Sc2MgPt4Ga in P4/mmm
functional: DFT (r2SCAN)
permittivity at 633 nm (ε1): -7.7
permittivity at 633 nm (ε2): 13

LaPd₄CuGa₂ in R3̄m
functional: DFT (r2SCAN)
permittivity at 633 nm (ε1): -8.9
permittivity at 633 nm (ε2): 12

ZrPdAs in Pmmn
functional: DFT (r2SCAN)
permittivity at 633 nm (ε1): 7.8
permittivity at 633 nm (ε2): 18

FrPbSn in P4/nmm
functional: DFT (r2SCAN)
permittivity at 633 nm (ε1): 5.5
permittivity at 633 nm (ε2): 6.7

AgP₂ in C2/m
functional: DFT (r2SCAN)
permittivity at 633 nm (ε1): 21
permittivity at 633 nm (ε2): 15

Y₂AuZn₄Al₃ in P4̄m2
functional: DFT (r2SCAN)
permittivity at 633 nm (ε1): -0.66
permittivity at 633 nm (ε2): 16

TaNbIrPd in Pmmm
functional: DFT (r2SCAN)
permittivity at 633 nm (ε1): -0.31
permittivity at 633 nm (ε2): 37

Y₂PdZn₄Ga₃ in P4̄m2
functional: DFT (r2SCAN)
permittivity at 633 nm (ε1): -4.2
permittivity at 633 nm (ε2): 15